First-principles data

Co3AgAl3 (I4mm), on the lattice of Co3AgCu3
functional: DFT (PBEsol)
mean distance to the nearest neighbour: 2.430 Å
mean distance from the Al site to its 12 nearest neighbours: 2.620 Å

Hf2TiPd4P4 (Pm, monoclinic), -2.25% uniaxial strain along [001], other dimensions held
functional: DFT (r2SCAN)
mean distance to the nearest neighbour: 2.418 Å
shortest distance from Ti to its first shell of neighbours: 2.423 Å
longest distance from Ti to its first shell of neighbours: 3.007 Å

NbS2, sheet, -1% uniaxial strain in its plane, at right angles to a shortest lattice vector
functional: DFT (r2SCAN)
mean distance to the nearest neighbour: 2.472 Å
height between the outermost atoms: 3.047 Å
shortest distance from S to its first shell of neighbours: 2.472 Å
longest distance from S to its first shell of neighbours: 2.478 Å
transverse strain in the plane: 0.282 %

ZnS (P3m1), +2% biaxial strain in the (10-10) plane, other dimensions held
functional: DFT (r2SCAN)
mean distance to the nearest neighbour: 2.356 Å
shortest distance from S to its first shell of neighbours: 2.354 Å
longest distance from S to its first shell of neighbours: 2.375 Å

NbNi7 (Fm-3m, cubic), on the lattice of NbRh7
functional: DFT (PBEsol)
mean distance to the nearest neighbour: 2.699 Å
mean distance from the Ni site to its 12 nearest neighbours: 2.699 Å

BeMg3S2Se2 (R3m, rhombohedral), -2.25% biaxial strain in the (10-10) plane, other dimensions held
functional: hybrid DFT (HSE06)
mean distance to the nearest neighbour: 2.335 Å
shortest distance from Mg to its first shell of neighbours: 2.388 Å
longest distance from Mg to its first shell of neighbours: 2.498 Å

YGeTaO6 (P312, trigonal), -3% biaxial strain in the (0001) plane, other dimensions held
functional: DFT (r2SCAN)
mean distance to the nearest neighbour: 1.924 Å
shortest distance from O to its first shell of neighbours: 1.872 Å
longest distance from O to its first shell of neighbours: 1.963 Å

Y2GaAl4Si (Amm2, orthorhombic), +1.5% biaxial strain in the (001) plane, other dimensions held
functional: DFT (r2SCAN)
mean distance to the nearest neighbour: 2.759 Å
shortest distance from Al to its first shell of neighbours: 2.600 Å
longest distance from Al to its first shell of neighbours: 3.491 Å

In5Al2As3Sb4 (R3m), on the lattice of Ga5Al2As3Sb4
functional: DFT (r2SCAN)
mean distance to the nearest neighbour: 2.516 Å
mean distance from the In site to its 4 nearest neighbours: 2.611 Å

LaAg2InO2Se2 (P4mm, tetragonal), on the lattice of LaAg2BiO2Se2
functional: DFT (r2SCAN)
mean distance to the nearest neighbour: 2.519 Å
mean distance from the In site to its 4 nearest neighbours: 2.219 Å

Si7C (Pm), +3% biaxial strain in the (100) plane, other dimensions held
functional: DFT (r2SCAN)
mean distance to the nearest neighbour: 2.171 Å
shortest distance from Si to its first shell of neighbours: 1.959 Å
longest distance from Si to its first shell of neighbours: 2.514 Å

In2Al5GaTe4S4 (Cm, monoclinic), +3.6% biaxial strain in the (100) plane, other dimensions held
functional: HSE06+D3
mean distance to the nearest neighbour: 2.547 Å
shortest distance from Ga to its first shell of neighbours: 2.495 Å
longest distance from Ga to its first shell of neighbours: 2.548 Å

GeSn11 (P31m, trigonal), +3% shear strain between [0001] and [1-100]
functional: DFT (r2SCAN)
mean distance to the nearest neighbour: 2.760 Å
shortest distance from Ge to its first shell of neighbours: 2.666 Å
longest distance from Ge to its first shell of neighbours: 2.681 Å

CuPS2 (R3m), on the lattice of CuAsS2
functional: DFT (PBEsol)
mean distance to the nearest neighbour: 2.193 Å
mean distance from the P site to its 4 nearest neighbours: 2.343 Å

HfTiCu (P4/nmm, tetragonal), +1.5% biaxial strain in the (110) plane, other dimensions held
functional: DFT (r2SCAN)
mean distance to the nearest neighbour: 2.742 Å
shortest distance from Hf to its first shell of neighbours: 2.879 Å
longest distance from Hf to its first shell of neighbours: 3.459 Å

V10Ru (C2/m, monoclinic), +2% biaxial strain in the (001) plane, other dimensions held
functional: DFT (r2SCAN)
mean distance to the nearest neighbour: 2.543 Å
shortest distance from V to its first shell of neighbours: 2.490 Å
longest distance from V to its first shell of neighbours: 2.662 Å

Sr2TeCl2 (R-3m, rhombohedral), on the lattice of Sr2TeBr2
functional: HSE06+D3
mean distance to the nearest neighbour: 3.041 Å
mean distance from the Cl site to its 3 nearest neighbours: 2.966 Å

Pd2Rh2Cu (Cmcm), on the lattice of Ni2Pd2Cu
functional: DFT (r2SCAN)
mean distance to the nearest neighbour: 2.564 Å
mean distance from the Rh site to its 12 nearest neighbours: 2.625 Å

Ca2HfNbSe6 (P4/mmm, tetragonal), on the lattice of Sr2HfNbSe6
functional: DFT (r2SCAN)
mean distance to the nearest neighbour: 2.764 Å
mean distance from the Ca site to its 12 nearest neighbours: 3.630 Å

Ta3Mn8Mg (P3m1), on the lattice of Ta3Mn8Zn
functional: DFT (PBEsol)
mean distance to the nearest neighbour: 2.447 Å
mean distance from the Mg site to its 16 nearest neighbours: 2.787 Å

Fe2Pd2Ni5 (C2/m, monoclinic), +3% biaxial strain in the (010) plane, other dimensions held
functional: DFT (PBEsol)
mean distance to the nearest neighbour: 2.508 Å
shortest distance from Fe to its first shell of neighbours: 2.463 Å
longest distance from Fe to its first shell of neighbours: 2.758 Å

Ag2Cr3NbS8 (R-3m, rhombohedral), spins 120° order
functional: DFT (PBEsol)
mean distance to the nearest neighbour: 2.393 Å

HfNiGa (P-62m), +3% uniaxial strain along [0001], other dimensions held
functional: DFT (r2SCAN)
mean distance to the nearest neighbour: 2.572 Å
shortest distance from Ga to its first shell of neighbours: 2.476 Å
longest distance from Ga to its first shell of neighbours: 2.564 Å

MnRh2In4 (P4/mmm)
functional: DFT (r2SCAN)
mean distance to the nearest neighbour: 2.754 Å
lattice constant a: 4.527 Å
lattice constant c: 6.413 Å
mean distance from the In site to its 12 nearest neighbours: 2.997 Å

ReF6 (R-3, rhombohedral), at 4 GPa
functional: r²SCAN+D3(BJ)
mean distance to the nearest neighbour: 1.833 Å
shortest distance from Re to its first shell of neighbours: 1.833 Å
longest distance from Re to its first shell of neighbours: 1.833 Å

Cs2ZnClI3 (Immm, orthorhombic), on the lattice of Cs2CdClI3
functional: hybrid DFT (HSE06)
mean distance to the nearest neighbour: 3.057 Å
mean distance from the Zn site to its 6 nearest neighbours: 2.821 Å

Ti2MoSe2Te4 (P3m1, trigonal), on the lattice of Ta2MoSe2Te4
functional: r²SCAN+rVV10
mean distance to the nearest neighbour: 2.697 Å
mean distance from the Ti site to its 6 nearest neighbours: 2.748 Å

Y2Pt3Pd3 (Pmmm, orthorhombic), on the lattice of Sc2Pt3Pd3
functional: DFT (r2SCAN)
mean distance to the nearest neighbour: 2.809 Å
mean distance from the Y site to its 12 nearest neighbours: 2.816 Å

Hg3ZnS2Se2 (P3m1, trigonal), +1% uniaxial strain along [1-100], other dimensions held
functional: DFT (r2SCAN)
mean distance to the nearest neighbour: 2.533 Å
shortest distance from Zn to its first shell of neighbours: 2.454 Å
longest distance from Zn to its first shell of neighbours: 2.505 Å

IrRh2Fe3Pt2 (Fmmm), on the lattice of IrRh2Fe3Co2
functional: DFT (PBEsol)
mean distance to the nearest neighbour: 2.557 Å
mean distance from the Pt site to its 12 nearest neighbours: 2.570 Å

In5Ga3Se7S (P3m1, trigonal), +2.4% biaxial strain in the (0001) plane, other dimensions held
functional: HSE06+D3
mean distance to the nearest neighbour: 2.582 Å
shortest distance from Se to its first shell of neighbours: 2.531 Å
longest distance from Se to its first shell of neighbours: 2.632 Å

In3GaAl2As6 (C222), on the lattice of In3GaAl2Sb6
functional: DFT (r2SCAN)
mean distance to the nearest neighbour: 2.717 Å
mean distance from the As site to its 4 nearest neighbours: 2.755 Å